DFT results

HSE predicts that interstitial vanadium (V, which isn't a vacancy) in diamond cubic Si (Fd-3m) (in its lowest form at each charge) (remark: the spin is unsure) has a triply degenerate eigenvalue of the elastic dipole tensor (q = 0, > 0 for dilatation of the crystal) of 2.7 eV.
GGA-PBEsol predicts that Li on a lattice site in α-Ta (remark: this method missed its lab check) has an elastic dipole P, with P_ij = P δ_ij (positive for expansion of the host) of -3.8 eV.
GGA-PBEsol gives W on a lattice site in fcc Au (remark: this method missed its lab check) an elastic dipole P, with P_ij = P δ_ij (positive for expansion of the host) of -1.2 eV.
RPBE gives In on W's site in W (Im-3m) (remark: the same calculation in PBEsol missed its lab check) an elastic dipole P, with P_ij = P δ_ij (positive for expansion of the host) of 7.1 eV.
GGA-PBEsol predicts that Sn on Ir's site in fcc Ir (Fm-3m) (remark: this method missed its lab check) has an elastic dipole P, with P_ij = P δ_ij (positive for expansion of the host) of 11.5 eV.
GGA-PBEsol predicts that Nb on a lattice site in Rh (Fm-3m) (remark: this method missed its lab check) has an elastic dipole P, with P_ij = P δ_ij (positive for expansion of the host) of 6.2 eV.
GGA-PBEsol predicts that O at an interstitial site in fcc Cu (in the lowest-energy configuration along its migration path) (remark: this method missed its lab check) has an elastic dipole P, with P_ij = P δ_ij (positive for expansion of the host) of 11.4 eV.
RPBE gives Zr-site Al in B1 ZrN (remark: not checked against measurements) an elastic dipole P, with P_ij = P δ_ij (positive for expansion of the host) of -8.2 eV.
HSE predicts that interstitial Al in zinc-blende GaAs (F-43m) (in the lowest form on its migration path) (remark: the same calculation in r2SCAN missed its lab check) has a diagonal component of the isotropic elastic dipole tensor, P_11 = P_22 = P_33 (charge state +3, E_F at VBM, positive for lattice expansion) of 11.6 eV.
r²SCAN gives Zn on Sc's site in L12 Al3Sc (Pm-3m) (remark: not checked against measurements) an elastic dipole P, with P_ij = P δ_ij (positive for expansion of the host) of -0.7 eV.
DD-r²SCAN predicts that Si-site Os in zinc-blende SiGe (ordered alloy, lowest-energy configuration for each charge state) (remark: the same atoms are lower as another defect; not checked against measurements) has a triply degenerate eigenvalue of the elastic dipole tensor (q = 0, > 0 for dilatation of the crystal) of 0.2 eV.
RPBE predicts that Ag on a lattice site in ferrite (Fe) (remark: this method missed its lab check) has an elastic dipole P, with P_ij = P δ_ij (positive for expansion of the host) of 13.0 eV.
GGA-PBEsol predicts that Cu at an interstitial site in zinc-blende GaP (in the lowest-energy configuration along its migration path) (remark: not checked against measurements) has a diagonal component of the isotropic elastic dipole tensor, P_11 = P_22 = P_33 (charge state +1, E_F at VBM, positive for lattice expansion) of 4.6 eV.
GGA-PBEsol gives Al-site vanadium in B2 NiAl (remark: not checked against measurements) an elastic dipole P, with P_ij = P δ_ij (positive for expansion of the host) of 0.7 eV.
DD-r²SCAN predicts that P on Si's site next to interstitial H in 3C-SiC (F-43m) (in its lowest form at each charge) (remark: not checked against measurements) has a triply degenerate eigenvalue of the elastic dipole tensor (q = 0, > 0 for dilatation of the crystal) of -0.5 eV.
DD-r²SCAN gives Al-site Si in zinc-blende AlAs (F-43m) (lowest formation energy configuration for each q) (remark: not checked against measurements) a diagonal component of the isotropic elastic dipole tensor, P_11 = P_22 = P_33 (charge state +1, E_F at VBM, positive for lattice expansion) of -2.1 eV.
r²SCAN gives interstitial F in diamond-cubic Ge (Fd-3m) (in the lowest form on its migration path) (remark: this method missed its lab check) a diagonal component of the isotropic elastic dipole tensor, P_11 = P_22 = P_33 (charge state -1, E_F at VBM, positive for lattice expansion) of 2.8 eV.
RPBE predicts that Zn on a lattice site in fcc Ni (remark: this method missed its lab check) has an elastic dipole P, with P_ij = P δ_ij (positive for expansion of the host) of 2.5 eV.
DD-r²SCAN predicts that N-site S in cubic BN (lowest formation energy configuration for each q) (remark: not checked against measurements) has a diagonal component of the isotropic elastic dipole tensor, P_11 = P_22 = P_33 (charge state +1, E_F at VBM, positive for lattice expansion) of 23.7 eV.
r²SCAN predicts that Ni-site Zn in nickel silicide (NiSi2) (Fm-3m) (remark: not checked against measurements) has an elastic dipole P, with P_ij = P δ_ij (positive for expansion of the host) of 11.5 eV.
RPBE gives Sc on a lattice site in fcc Ag (remark: the same calculation in PBEsol missed its lab check) an elastic dipole P, with P_ij = P δ_ij (positive for expansion of the host) of 1.3 eV.
r²SCAN predicts that Na on C's site in C (Fd-3m) (in its lowest form at each charge) (remark: the spin is unsure) has a diagonal component of the isotropic elastic dipole tensor, P_11 = P_22 = P_33 (charge state +1, E_F at VBM, positive for lattice expansion) of 29.9 eV.
DD-r²SCAN predicts that Mg-site Ag in rock-salt MgO (lowest formation energy configuration for each q) (remark: the supercell may bias an open shell's anisotropy; not checked against measurements) has a diagonal component of the isotropic elastic dipole tensor, P_11 = P_22 = P_33 (charge state +1, E_F at VBM, positive for lattice expansion) of 6.0 eV.
GGA-PBEsol gives Ag on a lattice site in Nb (Im-3m) (remark: this method missed its lab check) an elastic dipole P, with P_ij = P δ_ij (positive for expansion of the host) of -1.2 eV.
r²SCAN gives Ru-site Re in CsCl-type RuAl (remark: not checked against measurements) an elastic dipole P, with P_ij = P δ_ij (positive for expansion of the host) of 3.0 eV.
r²SCAN predicts that Co-site Sn in fluorite-type CoSi2 (Fm-3m) (remark: not checked against measurements) has an elastic dipole P, with P_ij = P δ_ij (positive for expansion of the host) of 24.6 eV.
GGA-PBEsol gives vanadium on a lattice site in bcc Mo (remark: this method missed its lab check) an elastic dipole P, with P_ij = P δ_ij (positive for expansion of the host) of -4.2 eV.
r²SCAN gives a monovacancy in fcc Al (remark: the same calculation in PBEsol missed its lab check) an elastic dipole P, with P_ij = P δ_ij (positive for expansion of the host) of -2.3 eV.
RPBE gives Cr on a lattice site in fcc Co (remark: this method missed its lab check) an elastic dipole P, with P_ij = P δ_ij (positive for expansion of the host) of 0.8 eV.
r²SCAN predicts that Ti-site Si in cubic TiC (remark: not checked against measurements) has an elastic dipole P, with P_ij = P δ_ij (positive for expansion of the host) of -5.2 eV.
GGA-PBEsol predicts that Ru on Ti's site in rock-salt TiN (Fm-3m) (remark: not checked against measurements) has an elastic dipole P, with P_ij = P δ_ij (positive for expansion of the host) of 1.1 eV.